First-principles data

ωB97M-V//ωB97X-D3(BJ) predicts that the reactant complex of the gas-phase abstraction Al(CH3)2Cl + OH → Al(CH2)(CH3)Cl + H2O (doublet) (remark: not checked against measurements) has an enthalpy relative to the separated reactants at 298 K of -216.7 kJ mol⁻¹.